First-principles data

[HSE06] BaSn₂VCl₈ (#2): sizes of the largest moments within atomic spheres (V) = 2.48 μB